First-principles data

| Compound | Space group | System | Method | Remark | Electron affinity [eV] |
|---|---|---|---|---|---|
| NaLiZnSe2 | C2/m | (110) surface, 7.6 Å film | TASK | - | 1.48 |
| monoclinic ScSb5Se3Te6 | Cm | two-dimensional structure, 2-layer-thick film | LDA | doubtful | 4.89 |